DFT results

According to r2SCAN meta-GGA, Sn4RhHg3Ag8Se16 (Cm) has an energy of formation of -0.26 eV per atom. At the r2SCAN meta-GGA level, Pb7AuCu8Ho8 (Fmm2) shows an energy of formation of -0.46 eV per atom. According to r²SCAN+U, ordered Ba1.75Sr0.25La4CuPtO10 (C2/m) has an energy of formation of -2.97 eV per atom. At the r2SCAN meta-GGA level, K2Sb4O11 (C2/m) shows a density of 4.65 g/cm³, an energy above competing phases of 0 meV/atom and a cohesive energy of 4.20 eV/atom. At the r²SCAN+rVV10 level, MoPb31Se32 (I4/mmm) shows an energy of formation of -0.63 eV per atom. According to r2SCAN meta-GGA, Ga15Cu32MnSc16 (Im-3m) has a volume of 14.4 Å³ per atom. According to the study of adsorption in HSE06 (starting from r²SCAN+rVV10's structures), the (0001) surface of SrSn2P2 (R-3m) (remark: at this coverage) has an adsorption energy of H by HSE06 of 1.19 eV. At the r²SCAN+rVV10 level, lithium zinc antimonide(10-11) surface (P6_3mc) shows a surface energy of 0.70 J/m².